When fcc-Cu(111)/hcp-Ru(0001)/fcc-Cu(111) with a 2-atomic-layer Ru film (listed from the bottom up, coherent, strained by up to 6.5%, close-packed rows parallel, the two leads aligned) is calculated with PBEsol + Landauer transport (remark: the same calculation in r2SCAN missed its lab check on sharp joins of pure metals; an idealized interface; a layer is distorted or partly rebuilt), the specific resistance is 0.852 fΩ m², the mean electron reflection probability is 48.7 % and the Landauer conductance per area is 0.5719 ×10¹⁵ S/m².
When F adatom on a freestanding SnO monolayer is calculated with HSE06 hybrid DFT (remark: not checked against measurements), the binding energy of the free neutral atom to the sheet (positive if bound) is 2.86 eV.
We ran HSE06 on r2SCAN geometries on a Ga atom (bonded to 5 O at 1.86 to 2.00 Å) in amorphous Ga-Zn oxide (Ga:Zn = 5:1) (defect-free, quenched sample 2) (remark: such values missed their lab check; a learned potential made the glass) and found that its quadrupole coupling C_Q of ⁷¹Ga is 6.1 MHz.
When the initial uptake of Mo(CO)6 after the inhibitor butanoic acid (100 Pa; a full layer wherever it stays) on bare Mo(110) as against amorphous SiO2 with 4.1 × 10¹⁴ OH/cm² (under 10 Pa of precursor) is calculated with transition-state theory on rev-vdW-DF2//r2SCAN+rVV10 (no better than guessing on published processes) (remark: this method missed its lab check on sticking probabilities; first steps on ideal surfaces, not a film's selectivity; one patch of a glass that a learned potential made; the slab has a lower form; this approach missed its lab check on selectivity; uptake on Mo(110) is rough; uptake on SiO2 is rough), the log10 of the uptake rate on Mo(110) over that on SiO2 (150 °C) is -14.4 and the log10 of the uptake rate on Mo(110) over that on SiO2 (250 °C) is -12.4.
When the reaction HCl(g) → Cl(surface) + 1/2 H2(g) on Cl-covered cubic TaN(100) at a coverage of 5.2 Cl atoms/nm², starting from the clean surface (0.77 nm^2 surface supercell) is calculated with RPBE//r2SCAN+rVV10 (remark: not checked against measurements; r2SCAN+rVV10's magnetism here may be an artefact; the starting surface has a lower form), the mean reaction energy (from zero up to this coverage) is -1.41 eV.
We ran ωB97X-D3(BJ) on gaseous InH(OtBu)⁺ (singlet, cation of: (tert-butoxo)hydridoindium) and found that its In-H distance (center to ligand) is 1.647 Å, its In-O distance is 1.888 Å and its H-In-O angle is 174 degrees.
When B at the coincidence interface of Ir(111) with β-Si3N4(0001) (substituting on the most compressed Ir site, one solute atom per 1.60 nm², matched at 25:3 surface cells, rotated by 30°, Si3N4 strained by 3.2% and 3.2%) is calculated with r2SCAN meta-GGA (remark: not checked against measurements; an idealized interface, with no sites tried inside the Si3N4), the segregation energy from an interstitial site in bulk Ir (negative if bound) is -0.75 eV.
We ran r2SCAN on r2SCAN+rVV10 geometries on a surface Al atom (bonded to 6 Ru and 4 Al, and to Zr of the adsorbate; level with the adsorbate-free surface's top heavy atom) beside intact adsorbed Zr(NMe2)4 on pristine RuAl (110) facet (at a coverage of 1.00/nm²) and found that its Bader charge of Al (ground state) is 1.67 e and its Bader charge of Al (with the core hole, counting its charge) is 0.19 e.
We ran harmonic transition-state theory on r2SCAN+rVV10//rev-vdW-DF2 on the reaction SiHCl3* → SiCl3* + H* on Ni/Si-terminated NiSi(111) (remark: the same calculation in rev-vdW-DF2 missed its lab check on barriers) and found that its log10 of the forward rate constant in s⁻¹ (200 °C) is 9.1, its log10 of the forward rate constant in s⁻¹ (300 °C) is 9.6, its log10 of the forward rate constant in s⁻¹ (400 °C) is 9.9, its log10 of the backward rate constant in s⁻¹ (300 °C, per site at unit coverages) is -3.1 and its log10 of the reaction probability per collision from the gas (300 °C) is -3.0.
When a free-standing (001) film of 6 cation layers cut from monoclinic (P21/c) HfO2 (bare) is calculated with one-shot HSE06 on r2SCAN+rVV10 orbitals and geometries (remark: this method missed its lab check; the k-mesh can miss a band edge), the ionisation energy (from the bulk band edge, mean of both faces) is 8.52 eV.
When the gas-phase reaction [InMe2F]2 → 2 InMe2F is calculated with r2SCAN-D4//PBE0-D3(BJ), the dissociation enthalpy at 298 K is 195.2 kJ/mol.
When γ-TiCu is calculated with r2SCAN + Boltzmann transport (remark: this method missed its lab check), the phonon-limited resistivity at 373 K (along a) is 21.1 μΩ cm, the phonon-limited resistivity at 373 K (along c) is 33.4 μΩ cm and the phonon-limited resistivity at 373 K (averaged over directions) is 24.1 μΩ cm.
When gas-phase NbBr3 fragmenting into NbBr2 and atomic bromine is calculated with r2SCAN-D4//ωB97X-D3(BJ) (remark: not checked against measurements), the bond dissociation energy at 0 K is 3.78 eV.
We ran optB88-vdW//r2SCAN+rVV10 on the reaction [C2H3O2]* + HfCp2Me2 → Me* + [C2H3O2]Hf(C5H5)2Me* (HfCp2Me2 = bis(cyclopentadienyl)dimethylhafnium) at a full inhibitor layer of acetic acid (bound by AcOH → C2H3O2* + ½ H2; 7.4 per nm²) on bare W(110) surface (simulation cell cross-section 1.48 nm²) (remark: not checked against measurements; from a constrained structure, not a true saddle) and found that its transition-state energy (relative to the separated reactants) is 6.79 eV and its activation barrier (from the adsorbed state) is 7.42 eV.
When the gas-phase reaction Al(CH3)2F → Al(CH3)F + CH3 is calculated with CCSD(T)//PBE0-D3(BJ) (remark: not checked against measurements), the reaction enthalpy at 298 K is 347.1 kJ/mol.
We ran PBEsol on HSE06 geometries on Na_Ga in wurtzite GaN (charge 0, spin 1, about Cs symmetry, nucleus: Ga with 4 N at 1.87 to 1.98 Å, 3.96 Å from the atom with the most spin) (remark: the isotropic part lacks core polarization) and found that its isotropic ⁶⁹Ga hyperfine coupling a is -14.6 MHz and its axial ⁶⁹Ga hyperfine coupling b (A∥ = a + 2b) is -0.14 MHz.